## SmRhO3 in Pnma, (100) surface, 5.7 Å film
PBEsol results
surface energy σ: 1.3 J/m^2

## CaLi₂Ge in Fm3̄m, cubic, (110) face, 6.9 Å thick
MACE-MPA-0 (machine-learned potential) results
surface energy σ: 0.7 J/m^2

## Ta₂CN in P6̄m2, hexagonal, (112̄0) face, 6.0 Å thick
PBEsol results
surface energy σ: 3.2 J/m^2

## HgCaBr₂ in R3̄m, rhombohedral, (112̄0) face, 6.2 Å thick
HSE06 results
surface energy σ: 0.2 J/m^2

## wolframite-type gallium niobate, (010) face, 11.1 Å thick
PBEsol results
surface energy σ: 1.1 J/m^2

## Ni₃Co₄ in P6₃/m, hexagonal, (0001) face, 5.9 Å thick
HSE06 results
remark: doubtful: it includes the strain energy of another functional's geometry
surface energy σ: 1.7 J/m^2

## SnIn₂Ag₂ in P4/mbm, tetragonal, (100) face, 16.4 Å thick
HSE06 results
remark: doubtful: it includes the strain energy of another functional's geometry
surface energy σ: 0.4 J/m^2

## Ru4Ni in Immm, (010) surface, 5.5 Å film
LDA results
remark: doubtful: it includes the strain energy of another functional's geometry
surface energy σ: 3.7 J/m^2

## In₅NiCo₄ in P4/mmm, tetragonal, (110) face, 8.7 Å thick
r2SCAN results
remark: doubtful
surface energy σ: 1.0 J/m^2

## Zr4SnPN2 in P-6m2, (11-20) surface, 6.7 Å film
r2SCAN results
surface energy σ: 1.7 J/m^2

## MoZr₂Si₆ in C222, orthorhombic, (001) face, 6.7 Å thick
PET-OMat-S (machine-learned potential) results
surface energy σ: 1.4 J/m^2

## AuZr₂C in Cmcm, orthorhombic, (100) face, 6.5 Å thick
r2SCAN results
surface energy σ: 2.1 J/m^2

## MgAuP in P3m1, (11-20) surface, 4.1 Å film
PBEsol results
surface energy σ: 0.6 J/m^2

## SrAg5In in I-4m2, (100) surface, 7.2 Å film
r2SCAN+D4 results
surface energy σ: 1.0 J/m^2

## UBN in Cmcm, orthorhombic, (100) face, 5.3 Å thick
r2SCAN results
surface energy σ: 2.6 J/m^2

## CaMg2Cu2 in I4/mmm, (100) surface, 6.2 Å film
r2SCAN results
surface energy σ: 0.9 J/m^2